Computed values

gaseous TiCpH, name: (cyclopentadienyl)hydridotitanium / binary-encounter-Bethe (BEB) theory on Hartree-Fock orbitals with an ωB97M-V threshold (remark: not checked against measurements; Hartree-Fock's electronic state may differ from DFT's) / total electron impact ionisation cross-section at 8 eV 0.195 Å² / total electron impact ionisation cross-section at 10 eV 0.689 Å² / total electron impact ionisation cross-section at 12 eV 1.86 Å² / total electron impact ionisation cross-section at 15 eV 3.50 Å² / total electron impact ionisation cross-section at 20 eV 6.56 Å² / total electron impact ionisation cross-section at 30 eV 10.9 Å²
SiMe3(NEt2) adsorbed on Ru(0001), with a full layer of H in fcc hollows, coverage 0.99 per nm², reacted: SiC7H20N (with H from the surface, unbound) / rev-vdW-DF2 (remark: not checked against measurements; other products may be lower) / ΔE_ads, reactive, from the gas phase (exothermic < 0) -0.68 eV